First-principles data

We ran PBEsol on oxygen-deficient La-doped rutile TiO₂ (2 Ti-site La and 1 O vacancy in 8 f.u.) (+2% biaxially strained (110) film, most favorable arrangement found, P1 structure, a ≤ b in the ideal rutile setting) (remark: not checked against measurements; the rutile cell is partly reconstructed; for one orientation of the dopants) and found that its unit cell parameter a is 5.033 Å, its cell parameter along the b axis is 5.070 Å, its cell parameter along the c axis is 3.104 Å, its formula unit volume Vfu is 38.77 Å³ and its maximum deviation of the cell angles from 90° is 10.5 degrees.

We ran r2SCAN+rVV10 on Re_3 on graphene (before reaction with the surface) (remark: this method missed its lab check; the flat form isn't level) and found that its energy of the heaped or upright form less the flat-lying form is -0.83 eV.

When ferromagnetic Ni(100) with one Ni atom at a depth of 5.2 Å replaced by Ti is calculated with RPBE on rescaled rev-vdW-DF2 geometries (remark: the same calculation in rev-vdW-DF2 missed its lab check on pure metals), the substitution energy ΔE_sub (Ti source: solid Ti, Ni sink: bulk ferromagnetic Ni) is -1.42 eV.

We ran harmonic transition-state theory on rev-vdW-DF2 on the reaction AlH₃Cl* + TaCl₄* → TaHCl₄* + AlH₂Cl* on the Al-terminated Al₃Ta(110) surface (remark: this method missed its lab check on barriers; the program warned about an electronic state; a lower path, on which other bonds change too, may exist) and found that its log₁₀(k1/s⁻¹), forward step, per site with θ = 1 for each adsorbed reactant, T = 200 °C is 3.4, its log₁₀(k1/s⁻¹), forward step, per site with θ = 1 for each adsorbed reactant, T = 300 °C is 5.1 and its log₁₀(k1/s⁻¹), forward step, per site with θ = 1 for each adsorbed reactant, T = 400 °C is 6.3.

We ran PBE0-D3(BJ)/SMD//B3LYP-D4 on the aqueous oxidation of the Si-H bond of SiH(SiH3)2-H (a cluster model of silicon) by H2O2 with NH3 (3 further explicit waters, etchant at 1 mol/L, its parts already together, an alternative to the lowest path found, one-step oxidation) (remark: this method missed its lab check) and found that its activation free energy at 25 °C (largest rise from the reactants or any earlier minimum) is 98.3 kJ/mol.

When gaseous Ta(NH2) (name: amidotantalum) is calculated with CCSD(T)//ωB97X-D3(BJ) (remark: not checked against measurements; not a one-electron transition, so may not be a spectrum's first strong band), the vertical ionization potential is 7.03 eV.

When the reaction BuSH → SH* + C4H9* (BuSH = butanethiol) on Cu(111) (clean surface) (slab cell with a surface area of 0.88 nm²) is calculated with optB88-vdW//r2SCAN+rVV10 (remark: r2SCAN+rVV10 missed its lab check on barriers), the reaction barrier from the adsorbed state is 1.09 eV and the apparent barrier (transition state vs. separated reactants) is 0.09 eV.

We ran PBEsol on Heusler Ni2HfAl (Fm-3m) (remark: not checked against measurements) and found that its Fermi surface area (both spin channels included) is 32.9 Å⁻², its vF (Fermi-surface average) is 4.27 ×10⁵ m/s and its electronic density of states at the Fermi energy, N(EF) is 0.695 states/(eV atom).

We ran HSE06 on interstitial Na in wurtzite AlN (P63mc) (remark: a lower state may be missing; a further charge may be stable; this method missed its lab check) and found that its highest stable charge state is 1 e and its q_min (lowest stable charge state) is 0.00 e.

When an O atom (bonded to 1 In and 2 Ga; 1.95 Å from the defect) at interstitial H (charge +1; as a hydroxyl; nearest metals Zn at 2.3 Å, Ga at 2.5 Å, In at 2.7 Å, Zn at 2.8 Å and Ga at 3.0 Å) in amorphous mixed oxide of indium, gallium and zinc in the atomic proportions 1:2:1 is calculated with HSE06 on r2SCAN geometries (remark: such values missed their lab check; a learned potential made the glass; includes a lasting rearrangement of the glass), the C_Q (e²qQ/h) of ¹⁷O is 4.46 MHz.

When the overall ALD reaction Ru(PF₃)₅(g) + 5 N₂O(g) → Ru(s) + 5 POF₃(g) + 5 N₂(g) is calculated with ωB97M-V with measured sublimation enthalpies (remark: this method missed its lab check), the heat of reaction at 298 K (ΔH) is -17.02 eV.

We ran rev-vdW-DF2 on the CH₂CHC(O)CHCHC* + O* → CH₂CHC(O)CHCC* + OH* step on the (211) surface of Rh (remark: not checked against measurements) and found that its reaction energy with each species adsorbed separately is -0.01 eV.

We ran HSE06 ΔSCF on r2SCAN+rVV10 geometries on a surface O atom (bonded to Si, and to B of the adsorbate; 0.3 Å below the adsorbate-free surface's top heavy atom) beside the adsorbed product of the step B-O-H* + HfCl4 → B-O-HfCl3* + HCl (earlier: BCl3 binds at O-H and loses Cl as HCl, then H2O replaces the grafted group's Cl with OH, releasing HCl (twice)) on (101) surface of α-cristobalite SiO₂ with a single-silanol density of 4.9 nm⁻² (areal coverage of 0.61 per square nanometer) (remark: its lab check passed, but had no case like this; the product may have lower forms) and found that its O 1s core-level binding energy (CLBE, from the surface's pre-adsorption vacuum level, aligned to one measured peak) is 538.42 eV and its O 1s BE shift from the substrate signal is 0.47 eV.

We ran HSE06 on Al_{Si} in sinoite (disilicon dinitride oxide) (charge 0, spin 1/2, about C1 symmetry, nucleus: Si with 1 O at 1.61 Å and 3 N at 1.71 to 1.76 Å, 1.76 Å from the atom with the most spin, mean of 2 alike) and found that its net unpaired spin inside the atomic Voronoi polyhedron is -0.003 electrons, its net s-electron spin within the atom's projector augmented-wave sphere is -0.003 electrons, its net p-electron spin within the atom's projector augmented-wave sphere is -0.008 electrons and its integrated d spin density inside the atomic PAW sphere is 0.003 electrons.

We ran LAK on r2SCAN geometries on interstitial H (charge 0; as H on metal; nearest metals In at 1.9 Å, Ga at 2.3 Å, In at 2.5 Å, Ga at 2.9 Å and In at 3.1 Å) in a-InGaO (In:Ga = 1:1) (remark: not checked against measurements; a learned potential made the glass; the structure isn't a minimum in HSE06; this form is never the stable one in HSE06) and found that its square root of the second central moment of the full EPR spectrum due to In, Ga and H hyperfine interactions is 41.9 mT, its standard deviation σ of the entire In, Ga and H hyperfine pattern in ESR after removing the nucleus with the largest contribution is 20.2 mT and its spin participation ratio (as a fraction of a cell of about 180 atoms) is 0.028.

We ran RPBE//rev-vdW-DF2 on surface decomposition of MoO₂I₂* to MoOI₂* + O* on the Si termination of Mo₃Si(110) (remark: it probably has a faster way to split) and found that its activation barrier relative to the adsorbed reactant is 0.67 eV and its Ea,app (from the gas-phase reactant) is -1.11 eV.

We ran RPBE ΔSCF on r2SCAN+rVV10 geometries on a surface Ir atom (bonded to 9 Ir, and to N of the adsorbate; 1.0 Å below the adsorbate-free surface's top heavy atom; one of 2 alike) beside intact adsorbed Ti(NMe2)4 on Ir(111), with a quarter layer of O in fcc hollows (2×2) (coverage 0.98 per nm²) (remark: its lab check passed, but had no case like this; partly dissociated, with a bond stretched by over 18%) and found that its Ir 4f7/2 BE (vs. EF, one-point calibration to experiment) is 60.46 eV and its Ir 4f7/2 BE shift from the substrate signal is -0.35 eV.

We ran PBEsol ΔSCF on r2SCAN+rVV10 geometries on an O atom (bonded to Os; one of 4 alike) of gaseous osmium tetroxide (OsO4) (molecule in vacuo) (remark: its lab check passed, but lacked some of these elements) and found that its O 1s BE (vs. E_vac, one-point calibration to experiment) is 539.47 eV and its O 1s CLS relative to O coordinated to 2 H in an isolated H₂O molecule is -0.43 eV.

When one impact of a neutral 4 eV Xe atom on adsorbate-free Pt(111) (polar angle of incidence 45°, impact parameters of 0.70 Å and 1.57 Å with respect to two first-layer Pt atoms, surface temperature 0 K, depth counted downward from the top host atom) is calculated with r2SCAN molecular dynamics (remark: one trajectory, not a mean), the projectile depth position (t = 1.3 fs) is -4.28 Å, the projectile depth position (t = 27.2 fs) is -3.83 Å, the projectile depth position (t = 53.7 fs) is -3.36 Å, the projectile depth position (t = 80.2 fs) is -2.90 Å, the projectile depth position (t = 107.5 fs) is -2.45 Å and the projectile depth position (t = 137.1 fs) is -2.08 Å.

When the elementary step SiBr₂(CH₃)₂* + * → SiBr(CH₃)₂* + Br* on Mo(110) is calculated with rev-vdW-DF2 (remark: the barrier may be too low, as DFT didn't follow the whole path), the breaking Si-Br bond distance at the TS is 2.45 Å, the modulus of the imaginary harmonic frequency of the transition structure on a rigid slab is 94 cm⁻¹, the net QTAIM charge on the adsorbate in the transition state is -0.22 e and the zero-point vibrational energy correction to the forward reaction barrier is -0.02 eV.

We ran ωB97M-V//ωB97X-D3(BJ) on gaseous PhOMe (name: anisole) (remark: the ion is at best metastable) and found that its C(2p) character of the attached electron's orbital after anion fragmentation is 65 %, its O(2p) character of the attached electron's orbital after anion fragmentation is 33 % and its root-mean-square radius of the orbital occupied by the excess electron in the dissociated anion is 2.1 Å.

When a free-standing (001) film of 6 cation layers cut from anatase (I41/amd) TiO2 (2×2 cell, with 6 HF taken up on each face per 57 Å² cell) is calculated with r2SCAN+rVV10 (remark: not checked against measurements), the average bond length of 3-fold coordinated surface O is 1.96 Å, the Bader partial charge averaged over surface oxygen atoms bridging 3 cations is -1.17 e, the average metal–OH bond length of surface μ_1-OH is 1.88 Å, the net Bader charge averaged over surface OH units each bonded to 1 metal ion is -0.57 e, the avg. Bader charge of surface H₂O (no cation bonds) is 0.07 e and the avg. Bader charge of surface OH₃ (no cation bonds) is 0.76 e.

We ran CCSD(T)//ωB97X-D3(BJ) on dissociative electron capture by gaseous Si(SiH₃)Cl to form the SiCl⁻ anion and neutral SiH₃ (remark: not checked against measurements) and found that its reaction threshold energy from thermochemistry at 0 K is 1.19 eV.

When an O atom (bonded to 2 Ga and 1 Zn; 3.47 Å from the defect) at an O vacancy (charge 0; the missing O was bonded to 2 Ga and 2 Zn; nearest metals Zn at 1.7 Å, Ga at 1.8 Å, Ga at 1.8 Å, Zn at 2.6 Å and Zn at 3.1 Å) in a-GaZnO (Ga:Zn = 1:1) is calculated with LAK on r2SCAN geometries (remark: such values missed their lab check; a learned potential made the glass), the C_Q (e²qQ/h) of ¹⁷O is 5.63 MHz.

We ran r2SCAN molecular dynamics on one impact of a neutral 25 eV Ar atom on bare (1̄11)-oriented monoclinic HfO₂ surface (incident along the normal, aimed at a point 0.1 Å from the highest atom, which is O, on a line that passes 0.10 Å from O at the top and 1.82 Å from Hf 0.9 Å below the top, slab at 0 K, depths below the host's highest atom, negative above it) (remark: one trajectory, not a mean) and found that its ΔE_pot(t = 1.2 fs) is -0.01 eV, its ΔE_pot(t = 7.1 fs) is 0.15 eV, its ΔE_pot(t = 13.1 fs) is 1.82 eV, its ΔE_pot(t = 19.7 fs) is 8.66 eV, its ΔE_pot(t = 21.3 fs) is 10.02 eV and its ΔE_pot(t = 35.2 fs) is 14.41 eV.

When CH₂N(ads) → HCN(ads) + H(ads) on tetragonal MoSi₂(110) (Mo/Si termination) is calculated with rev-vdW-DF2 (remark: this method missed its lab check), the activation barrier relative to the adsorbed reactant is 1.03 eV.

We ran PBE0-D3(BJ)//ωB97X-D3(BJ) on dissociative electron attachment to gas-phase AsHBr yielding H⁻ and AsBr (remark: not checked against measurements) and found that its reaction threshold energy from thermochemistry at 0 K is 2.10 eV.

When an O atom (bonded to 1 Al at 1.84 Å, 1 Hf at 1.95 Å and 1 Ti at 2.07 Å; 1.3 Å outside the electrode's outer plane) in a stack of Ti₃AlC(001)/a-HfO₂/Ti₃AlC(001) stack is calculated with r2SCAN (remark: one small model of the interface; the stack's own moments are left out), the oxygen net charge from Bader partitioning of the ground-state density is -1.45 e.

We ran ωB97M-V//ωB97X-D3(BJ) on the gas-phase dissociation ZrCl4(NMe3) → ZrCl4 + NMe3 (remark: not checked against measurements) and found that its bond dissociation energy at 0 K is 1.06 eV.

When GaN with dual cation substitution by Zn (8.33%) and Ti (8.33%) in the layered-hexagonal (h-BN-type) phase, layers held planar (zero external stress, random alloy modelled by one Ga₄₀Zn₄Ti₄N₄₈ SQS) is calculated with PBEsol (remark: not checked against measurements), the a lattice parameter is 3.323 Å and the unit-cell edge c is 4.687 Å.

We ran r2SCAN on the tetragonal (P42/nmc) phase of ZrO₂ doped with Sr on 3.12% of cation sites, with 1.56% of the O sites vacant for charge compensation (lattice-matched to the polar phase's (001) plane under -2% biaxial strain, own minimum-energy orientation, cation disorder from a single Zr₃₁SrO₆₃ SQS) (remark: not checked against measurements) and found that its shortest lattice parameter of the pseudocubic cell is 4.976 Å, its intermediate pseudo-cubic cell parameter is 5.191 Å and its max(apc, bpc, cpc) is 5.248 Å.

When Si-doped monoclinic Hf₀.₅Zr₀.₅O₂ (P21/c) with 3.12% of cation sites substituted (zero external stress, random alloy modelled by one Zr₁₆Hf₁₅SiO₆₄ SQS) is calculated with PBEsol, the ⟨ε^S⟩, static relative permittivity is 19.2, the lowest principal static dielectric constant at constant strain is 16.1, the intermediate principal static κ at fixed strain is 19.6 and the highest principal static k value at fixed strain is 21.9.